First-principles data

- anosovite-type Ta3N5, at 600 K: r2SCAN meta-GGA frequency at 50% cumulative lattice thermal conductivity 63 cm-1, frequency at 90% cumulative lattice thermal conductivity 255 cm-1